Simulation summary

PET-OMat-S (machine-learned potential) gives Ca2AsH in P4/nmm a bulk modulus of 47 GPa.
r2SCAN predicts that Mg6Rh2Pt in P-3m1 has an average volume per atom of 16.6 A^3/atom.
rev-vdW-DF2 predicts that the lead bismuth sulfide Pb2Bi2S5 in P3m1, #156 (ordering with P3m1 symmetry, 21% of pairs unlike) has a density of 7.060 g cm⁻³, an avg. NN distance rNN of 2.818 Å, a lattice parameter a of 4.121 Å and a c lattice constant of 31.75 Å. When Pb2Bi2S5 (cosalite, Pnma) is measured, the density is 6.76 g/cm³.
PBEsol gives intermetallic Ba5Ga5Cd in P-6m2, #187 a ΔHf of -0.41 eV/atom.
PBEsol gives the barium titanium ruthenium oxide Ba4TiRu3O12 in R-3m, #166 (at a pressure of 5 GPa) a calculated bandgap of 0.00 eV.
r2SCAN+D3(BJ) gives CuAl2GeO6 in P-3m1, #164 a density of states within about 0.2 eV of the Fermi energy of 0.331 states/eV per atom, a near-EF spin polarization of -94.99 % and a largest single-site spin moment (m_max) of 0.732 Bohr magnetons.
PBEsol predicts that ScMnRuGe2 in I-4m2 has a net magnetization of 0.56 μB/atom.
PET-OMAD-S (machine-learned potential) gives SbGa3P2As2 in R3m, #160 (remark: without LO-TO splitting) an ω_max(Γ) of 347 1/cm.
LDA predicts that Ba2FePtN in P4/mmm (at 4 GPa) has a net magnetization of 0.00 μB/atom.
MACE-MPA-0 (machine-learned potential) predicts that intermetallic Co4Ga3Sn in R-3m, #166 has an average volume per atom of 12.8 A^3/atom.
HSE06+D3 predicts that C6H6Br2N2O in P-1 (remark: doubtful) has an average electron effective mass of 5.44 m_0.
SOGGA gives intermetallic Co4NiCu3 in R-3m, #166 (remark: doubtful: it includes the strain energy of another functional's geometry) a ΔHf of 0.12 eV/atom.